Computed values

Cs2Cu2TiSnO6 in P2/c / r²SCAN+rVV10 / ρ: 4.73 g/cm³ / energy relative to the most stable decomposition products: 110 meV per atom / atomisation energy per atom: 4.79 eV per atom